{"formula": "2H-lead iodide", "case": "ultrathin sheet, 2L", "xc": "CHGNet 0.3.0+D3(BJ) (machine-learned potential)", "remark": "without LO-TO splitting", "highest zone-center phonon frequency [cm⁻¹]": 98}
{"formula": "B2 PdAl", "xc": "r²SCAN", "remark": "doubtful: it includes the strain energy of another functional's geometry", "formation energy [eV per atom]": -0.9, "lab value": "PdAl (phase not stated): formation enthalpy = -180 kJ/mol, or -0.95 eV/atom"}
{"formula": "ordered Sn0.2Si0.8", "sg": "R3m", "xc": "PBE", "calculated gap between filled and empty levels [eV]": 0.083}
{"formula": "In2AlP3", "sg": "Cc", "case": "(010) surface, 3.5 Å film", "xc": "HSE06@PBE", "calculated band gap [eV]": 2.9}
{"formula": "ordered Hf0.5Zr0.5O2", "sg": "I41/a", "xc": "PBE", "density [g/cm³]": 8.051, "mean distance to the nearest neighbour [Å]": 2.072, "lattice constant a [Å]": 5.109, "lattice constant c [Å]": 10.55, "mean distance from Hf to its 4 nearest neighbours [Å]": 2.071, "mean distance from Zr to its 4 nearest neighbours [Å]": 2.076}
{"formula": "fcc zinc", "xc": "PBEsol", "density of states within about 0.4 eV of the Fermi level [states/eV per atom]": 0.313}
{"formula": "ZnWO4", "sg": "P2/c", "case": "(001) surface, 4.9 Å film", "xc": "HSE06@PBE", "calculated band gap [eV]": 5.8}
{"formula": "ScNbC2", "sg": "R-3m", "case": "neutral O interstitial, 28-atom cell, from the pure elements", "xc": "MACE-MPA-0 (machine-learned potential)", "formation energy [eV]": -0.6}
{"formula": "Ba3Sr3P4O16", "sg": "C2/m", "case": "fluorine substituting for oxygen (site 1 of 6), 1/16 substitution", "xc": "PBEsol", "calculated widest gap near the Fermi level [eV]": 2.740, "calculated gap between filled and empty levels [eV]": 0.000}
{"formula": "NiPdPt4Ge3", "sg": "Pm", "xc": "SevenNet-l3i5 (machine-learned potential)", "bulk modulus [GPa]": 162}
{"formula": "Zr4PtZn", "case": "(100)-oriented film, t_film ≈ 11 Å, surface ∥ parent {001}_tet, Ta replacing the outermost Zr", "xc": "LDA", "work function [eV]": 3.9}
{"formula": "HfMoN2", "sg": "P-6m2", "case": "zirconium substituting for hafnium, 1/9 substitution", "xc": "r²SCAN", "lattice constant a [Å]": 2.949, "lattice constant c [Å]": 5.806, "mean distance from the doped site to its 6 nearest neighbours [Å]": 2.333, "change in volume per atom [%]": 0.251}